{"formula": "Ba2PtSi3", "sg": "Fmmm", "xc": "r2SCAN", "density [g/cm³]": 6.00, "energy above competing phases [meV/atom]": 14, "cohesive energy [eV/atom]": 4.71, "states at Fermi level [per eV per atom]": 0.54}